Calculated properties

| Compound | Space group | Case | Theory | Unit-cell parameter a [Å] | Cell length b [Å] | Lattice constant c [Å] | Mass density [g/cm³] | Average nearest-neighbor distance [Å] | min. Se–1NN distance [Å] |
|---|---|---|---|---|---|---|---|---|---|
| Hf2Sn2S7Se | Cm | -2% biaxial strain in the (001) plane | GGA-PBEsol | 12.45 | 7.106 | 7.288 | 5.553 | 2.528 | 2.669 |